Calculated properties

MnTiCl<sub>6</sub> (#162)
functional: r²SCAN+U+rVV10
DOS effective mass m<sub>d</sub>* of the conduction band: 16 m0
CB effective density of states at room temperature: 1.6e+21 cm⁻³
E(next same-spin CB) − E(lowest CB): 0.12 eV
hole mass: 10 m0
hole density-of-states effective mass: 10 m0
effective density of states in the valence band at room temperature: 7.9e+20 cm⁻³

Sr<sub>2</sub>La<sub>4</sub>Bi<sub>3</sub>N<sub>2</sub> (#139)
functional: r²SCAN+rVV10
modulus of rigidity: 30.4 GPa
Young's modulus: 77.2 GPa
Poisson's ratio: 0.27
volumetric mass density: 6.89 g/cm3
inverse volume compressibility: 55.7 GPa
universal anisotropy index A^U: 0.30